When HfNb₂Ti₂ in P2₁/m is calculated with r²SCAN, the unscreened free-carrier plasma energy ħω_p is 2.49 eV, the lowest principal unscreened plasma frequency is 2.22 eV, the lowest plasmon frequency is 18.88 eV, the −Re(ε)/Im(ε) at a wavelength of 633 nm is 0.41, the solar-weighted absorptance of an optically thick sample is 34 % and the visible light transmittance of a 10 nm film is 24 %.

When Al₆LaNi in P4/mmm is calculated with r²SCAN, the unscreened free-carrier plasma energy ħω_p is 4.20 eV, the lowest principal unscreened plasma frequency is 3.60 eV, the lowest plasmon frequency is 14.55 eV, the solar-weighted absorptance of an optically thick sample is 41 %, the visible light transmittance of a 10 nm film is 18 % and the spectral extent of optical hyperbolicity is 0.00 eV.

When AsTe in Fm3̄m is calculated with r2SCAN+rVV10, the unscreened free-carrier plasma energy ħω_p is 11.32 eV, the lowest plasmon frequency is 5.93 eV, the −Re(ε)/Im(ε) at a wavelength of 633 nm is 5.9, the solar-weighted absorptance of an optically thick sample is 5 %, the visible light transmittance of a 10 nm film is 19 % and the interband ε2 averaged over 800–2500 nm is 42.

We ran r²SCAN on Al₃Ir₂Ti in Pmc2₁ and found that its unscreened free-carrier plasma energy ħω_p is 2.82 eV, its lowest principal unscreened plasma frequency is 1.14 eV, its lowest plasmon frequency is 19.56 eV, its solar-weighted absorptance of an optically thick sample is 48 %, its visible light transmittance of a 10 nm film is 24 % and its spectral extent of optical hyperbolicity is 0.14 eV.